Computed values

At the r2SCAN meta-GGA level, CuVMo3S8 (1 0 0) (Pnma, No. 62) shows a surface energy per unit area of 0.30 J m-2.